DFT results

Calculations on TlCsO2 (space group R-3m) (-2.25% biaxial strain in the (0001) plane) with DFT (LDA) yield a static dielectric constant of 15.3.
With r²SCAN+D3(BJ), we obtain for BiRb2SbO4 (space group C2) a static dielectric constant of 10.4.
With DFT-r2SCAN, we obtain for GaZn2NaO4 (space group I-42m) (+2% biaxial strain in the (110) plane) a static dielectric constant of 7.6.
Calculations on Cu2SiS3 (space group Cmc21) (+2% uniaxial strain along [100], other dimensions held) with DFT-PBEsol yield a static dielectric constant of 10.9.